Computed values

- ZrPS (1 0 0) [P4/nmm], 3.6 Å thick layer: mBEEF DOS near E_F (about ±0.2 eV) 0.780 states/eV per atom